Computed values

Within r2SCAN+D3(BJ), C10H10Ru (Pnma) (+4.5% shear strain between [100] and [001]) is found to have a hole effective mass (harmonic mean over directions) of 5.192 m0, an E_strain of 0.482 meV per atom and a shearing stress of 0.382 GPa.